DFT results

## orthorhombic La₂NCl₃ (Ibam, orthorhombic), neutral chlorine on the nitrogen site (Cl_N), supercell size: 24 atoms, reference: pure elements
PBEsol+D3 results
remark: doubtful: it includes the strain energy of another functional's geometry
defect formation energy: 2.33 eV

## trigonal Ge₃Si₂C (P3m1, trigonal), neutral carbon on the silicon site (C_Si) (site 1 of 2), supercell size: 24 atoms, reference: pure elements
PET-OMat-S (machine-learned potential) results
defect formation energy: 1.17 eV

## rhombohedral ordered Sn₀.₂₅Ge₀.₇₅ (R3m, rhombohedral), neutral hydrogen interstitial (Hᵢ), 28-atom supercell, Sn-rich conditions
r2SCAN results
defect formation energy: 1.24 eV

## NiPtF6 (R-3), neutral H interstitial, 32-atom cell, from the pure elements
WC results
remark: doubtful: it includes the strain energy of another functional's geometry
defect formation energy: 0.16 eV

## Ge3SiO8 (P2/m), neutral Ge vacancy (site 2 of 2), 48-atom cell, from the pure elements
r2SCAN+D3(BJ)-ATM results
remark: doubtful: it includes the strain energy of another functional's geometry
defect formation energy: 12.59 eV

## tetragonal ThGeSe (I4/mmm, tetragonal), neutral thorium vacancy (V_Th), supercell size: 30 atoms, reference: pure elements
LAK results
remark: doubtful: it includes the strain energy of another functional's geometry
defect formation energy: 4.95 eV

## ScTaFe3Pt3 (P-4m2), neutral Fe vacancy (next to 4 Fe, 4 Pt and 4 Ta), under -1% of biaxial strain in the (001) plane, 32-atom cell, from the pure elements
PBE results
defect formation energy: 1.62 eV

## wurtzite BAs (P6₃mc, hexagonal), neutral boron vacancy (V_B), 36-atom supercell, B-rich conditions
PBEsol results
defect formation energy: 2.13 eV

## BaCu3O4 (Cmmm), neutral Cu vacancy (site 1 of 2), 32-atom cell, from the pure elements
WC results
remark: doubtful: it includes the strain energy of another functional's geometry
defect formation energy: 0.70 eV

## Zr₂CS MAX phase, neutral native sulfur interstitial (Sᵢ), supercell size: 32 atoms, reference: pure elements
PBE results
defect formation energy: 5.06 eV

## Cd2Be2S3Te (P3m1), neutral Cd-on-Be antisite (site 1 of 2), 32-atom cell, from the pure elements
AM05 results
remark: doubtful: it includes the strain energy of another functional's geometry
defect formation energy: -0.07 eV

## monoclinic MoSi₃C₄ (Cm, monoclinic), neutral silicon vacancy (V_Si) (site 3 of 6), supercell size: 32 atoms, reference: pure elements
r2SCAN results
remark: doubtful: it includes the strain energy of another functional's geometry
defect formation energy: 5.43 eV

## rhombohedral In₇Te₁₀ (R32, rhombohedral), neutral tellurium vacancy (V_Te) (site 5 of 5), 34-atom supercell, In-rich conditions
PBEsol results
defect formation energy: 1.27 eV

## W₂MoS₆, neutral sulfur vacancy (V_S) (next to 3 W) in a sheet, supercell size: 27 atoms, reference: pure elements
PBEsol results
defect formation energy: 3.01 eV

## rhombohedral ordered Ga₀.₅Al₀.₅P (R3m, rhombohedral), neutral aluminum on the gallium site (Al_Ga), supercell size: 28 atoms, reference: pure elements
MACE-MPA-0 (machine-learned potential) results
defect formation energy: -0.41 eV

## Mg2Zn3S5 (Cm), neutral S vacancy (site 5 of 5), 30-atom cell, from the pure elements
TPSS results
remark: doubtful: it includes the strain energy of another functional's geometry
defect formation energy: 3.95 eV

## trigonal Zn₄SSeTe₂ (P3m1, trigonal), neutral tellurium vacancy (V_Te) (site 1 of 2), supercell size: 32 atoms, reference: pure elements
PET-MAD-S 1.6 (machine-learned potential) results
defect formation energy: 3.31 eV

## tetragonal Cs₂SbCl₆ (I4₁/amd, tetragonal), neutral chlorine vacancy (V_Cl) (site 3 of 4), supercell size: 36 atoms, reference: pure elements
PBEsol results
defect formation energy: 1.01 eV

## monoclinic ordered Ge₀.₉Si₀.₁ (Cm, monoclinic), neutral native silicon interstitial (Siᵢ), 30-atom supercell, Si-rich conditions
LDA results
remark: doubtful
defect formation energy: 3.16 eV

## Mo4S5Se3 (P3m1), neutral S vacancy (site 1 of 5), 36-atom cell, from the pure elements
rev-vdW-DF2 results
defect formation energy: 3.29 eV

## orthorhombic ordered AlSe₀.₅S₀.₅ (Pmn2₁, orthorhombic), neutral selenium on the sulfur site (Se_S), supercell size: 32 atoms, reference: pure elements
SevenNet-0 (machine-learned potential) results
defect formation energy: 0.35 eV

## orthorhombic Hf₃ZrCN₃ (Pmm2, orthorhombic), neutral zirconium vacancy (V_Zr), supercell size: 32 atoms, reference: pure elements
MACE-MPA-0 (machine-learned potential) results
defect formation energy: 3.58 eV

## cubic ordered KI₀.₇₅Cl₀.₂₅ (Pm3̄m, cubic), neutral native potassium interstitial (Kᵢ), supercell size: 32 atoms, reference: pure elements
SevenNet-0 (machine-learned potential) results
defect formation energy: -1.04 eV

## InAlN2 (Cm), neutral Al vacancy (site 2 of 3), 36-atom cell, from the pure elements
MACE-MPA-0 (machine-learned potential) results
defect formation energy: 8.31 eV